BiIn3Mg12 in P4/mmm, Zn_Mg defect (site 1 of 5), 1 in every 24 substituted / DFT (PBEsol) (remark: doubtful) / DOS within ~0.4 eV of EF 0.380 states/eV per atom
(10-10) Cu2NiZn3 surface in P-3m1, film thickness 7.1 Å / BEEF-vdW (remark: doubtful: it includes the strain energy of another functional's geometry) / surface energy 1.32 J/m²
PtNi3 in R-3m, (11-20) surface, 3.9 Å film / PBEsol+SOC / DOS within ~0.2 eV of EF 1.764 states/eV per atom / largest single-site spin moment (m_max) 0.819 Bohr magnetons / largest orbital moment magnitude on any atom 0.094 Bohr magnetons
Zr5Ge2Sb in Fmmm, neutral Zr interstitial, 32-atom cell / r2SCAN meta-GGA / DOS within ~0.4 eV of EF 0.699 states/eV per atom